| formula | space group | case | theory | remark | result |
|---|---|---|---|---|---|
| AgSbSe2 | P4/mmm | +0.75% uniaxial strain along [110] | PET-OMat-S (machine-learned potential) | - | volume 24 Å³ per atom |
| KNaH2S2 | Pm, monoclinic | -1% isotropic strain within the (001) plane | DFT-PBE | without LO-TO splitting | highest zone-center phonon 2569 cm⁻¹ |